Simulation summary

r2SCAN+rVV10 gives the lanthanum bismuth palladium sulfide LaBiPdS₅ [P2₁] a theoretical density of 5.88 g/cm^3, a formation energy ΔEcp relative to the most competing phases of 88 meV per atom and a cohesive energy Ec of 4.32 eV/atom.

r2SCAN meta-GGA predicts that the copper hafnium oxide Cu₂Hf₂O₅ [Immm] has a theoretical density of 8.38 g/cm^3, a formation energy ΔEcp relative to the most competing phases of 290 meV per atom and a cohesive energy Ec of 6.27 eV/atom.

r2SCAN+rVV10 predicts that AlC [P-3] has a theoretical density of 2.58 g/cm^3, a formation energy ΔEcp relative to the most competing phases of 170 meV per atom, a cohesive energy Ec of 5.75 eV/atom and a DOS at the Fermi level of 0.07 per eV per atom.

r2SCAN meta-GGA gives intermetallic Fe₁₁Co₂Pd₃ [Pm3̄m] a theoretical density of 8.70 g/cm^3, a formation energy ΔEcp relative to the most competing phases of 76 meV per atom, a cohesive energy Ec of 4.61 eV/atom and a DOS at the Fermi level of 0.63 per eV per atom.

r2SCAN+rVV10 gives the silver mercury gallium antimonide AgHgGa₃Sb₄ [P4̄3m] a theoretical density of 6.52 g/cm^3, a formation energy ΔEcp relative to the most competing phases of 175 meV per atom, a cohesive energy Ec of 2.65 eV/atom and a DOS at the Fermi level of 0.12 per eV per atom.

r2SCAN+rVV10 gives the indium gallium selenide InGaSe₃ [R3m] a theoretical density of 5.50 g/cm^3 and a cohesive energy Ec of 3.43 eV/atom.

r2SCAN+rVV10 gives B₂O₂S [R3̄c] a theoretical density of 1.88 g/cm^3, a formation energy ΔEcp relative to the most competing phases of 69 meV per atom and a cohesive energy Ec of 6.09 eV/atom.

r2SCAN meta-GGA gives Sc3Co4Pd2In2Sn [Immm] a theoretical density of 8.00 g/cm^3, a formation energy ΔEcp relative to the most competing phases of 49 meV per atom, a cohesive energy Ec of 4.42 eV/atom and a DOS at the Fermi level of 0.36 per eV per atom.

r2SCAN meta-GGA predicts that W4H3 [I-43d] has a theoretical density of 17.27 g/cm^3, a formation energy ΔEcp relative to the most competing phases of 389 meV per atom, a cohesive energy Ec of 5.17 eV/atom and a DOS at the Fermi level of 0.58 per eV per atom.

r2SCAN meta-GGA gives intermetallic ScZrMn₃Ga [P6₃mc] a theoretical density of 6.08 g/cm^3, a formation energy ΔEcp relative to the most competing phases of 30 meV per atom, a cohesive energy Ec of 4.01 eV/atom and a DOS at the Fermi level of 0.57 per eV per atom.

r2SCAN meta-GGA gives the strontium zirconium selenide Sr₂ZrSe₄ [Pbcn] a theoretical density of 4.86 g/cm^3, a formation energy ΔEcp relative to the most competing phases of 54 meV per atom and a cohesive energy Ec of 4.75 eV/atom.

r2SCAN meta-GGA predicts that MnCN₂ [R3̄m] has a theoretical density of 3.46 g/cm^3, a formation energy ΔEcp relative to the most competing phases of 6 meV per atom and a cohesive energy Ec of 5.41 eV/atom.

r2SCAN+U gives BaLaCoRuO₆ [P1̄] a theoretical density of 6.73 g/cm^3 and a formation energy ΔEcp relative to the most competing phases of 39 meV per atom.

r2SCAN meta-GGA gives Cu4O [Pma2] a theoretical density of 7.43 g/cm^3, a formation energy ΔEcp relative to the most competing phases of 55 meV per atom, a cohesive energy Ec of 3.94 eV/atom and a DOS at the Fermi level of 0.13 per eV per atom.

r2SCAN meta-GGA gives intermetallic NaMg₄ [I4/mmm] a theoretical density of 1.52 g/cm^3, a formation energy ΔEcp relative to the most competing phases of 149 meV per atom, a cohesive energy Ec of 1.44 eV/atom and a DOS at the Fermi level of 0.45 per eV per atom.

r2SCAN meta-GGA predicts that LuCo2Zn4 [I4/mmm] has a theoretical density of 9.22 g/cm^3, a formation energy ΔEcp relative to the most competing phases of 30 meV per atom, a cohesive energy Ec of 3.01 eV/atom and a DOS at the Fermi level of 0.35 per eV per atom.

r2SCAN+rVV10 predicts that intermetallic CaAgBi [Pnma] has a theoretical density of 7.56 g/cm^3, a formation energy ΔEcp relative to the most competing phases of 9 meV per atom, a cohesive energy Ec of 3.28 eV/atom and a DOS at the Fermi level of 0.00 per eV per atom.

r2SCAN meta-GGA gives AlHfVO6 [P2/c] a theoretical density of 6.51 g/cm^3, a formation energy ΔEcp relative to the most competing phases of 65 meV per atom and a cohesive energy Ec of 6.63 eV/atom.

r2SCAN+rVV10 predicts that the bismuth sulfide Bi₃S₅ [R3̄m] has a theoretical density of 6.33 g/cm^3, a formation energy ΔEcp relative to the most competing phases of 139 meV per atom, a cohesive energy Ec of 3.16 eV/atom and a DOS at the Fermi level of 0.44 per eV per atom.

Experiment gives CrGeTe3 (trigonal, R-3) a density of 6.091 g/cm³ (293 K, calculated from X-ray cell). r2SCAN+rVV10 gives CrGeTe₃ [Fdd2] a theoretical density of 6.00 g/cm^3, a formation energy ΔEcp relative to the most competing phases of 81 meV per atom and a cohesive energy Ec of 3.28 eV/atom.

r2SCAN+rVV10 predicts that NaSbF₆ [R3̄] has a theoretical density of 3.83 g/cm^3, a formation energy ΔEcp relative to the most competing phases of -185 meV per atom and a cohesive energy Ec of 3.91 eV/atom.

r2SCAN+rVV10 gives CoC [Fm-3m] a theoretical density of 7.49 g/cm^3, a cohesive energy Ec of 5.52 eV/atom and a DOS at the Fermi level of 0.694 per eV per atom.

r2SCAN meta-GGA predicts that ordered Hg₀.₅Zn₀.₅Se [C2/c] has a theoretical density of 7.06 g/cm^3 and a cohesive energy Ec of 2.24 eV/atom.

r2SCAN+rVV10 predicts that the magnesium ruthenium antimonide MgRu₃Sb₃ [Pm] has a theoretical density of 9.18 g/cm^3, a formation energy ΔEcp relative to the most competing phases of 91 meV per atom, a cohesive energy Ec of 4.51 eV/atom and a DOS at the Fermi level of 0.29 per eV per atom.